compound  case  method  remark  result
amorphous InGaZnO4  O atom (bonded to 1 In, 1 Ga and 2 Zn; 2.92 Å from the defect) at an O vacancy holding one H (charge +1; as H on metal; the missing O was bonded to 2 Ga and 2 Zn; nearest metals Zn at 1.7 Å, Ga at 1.7 Å, Ga at 2.3 Å, Zn at 2.6 Å and Zn at 3.6 Å)  HSE06 on r2SCAN geometries  such values missed their lab check; a learned potential made the glass  quadrupole coupling C_Q of ¹⁷O 3.29 MHz
oxygen interstitial defect in amorphous In-Ga-Zn oxide of metal composition In:Ga:Zn = 1:4:1  E_F = E_CBM, μ = ½E(O2)  HSE06  a learned potential made the glass; not checked against measurements, and a related check on crystals missed  standard deviation over sites of the formation energy (charge 0) 0.31 eV; standard deviation over sites of the formation energy (charge -2) 0.46 eV